First-principles data

crystal, method, remark, electron injection barrier [eV]
a-Si0.5Ti0.5O1.22N0.52 on top of 4H-SiC, r2SCAN with hybrid band edges, a learned potential made the glass; this method failed a lab check: barrier for electrons, 0.162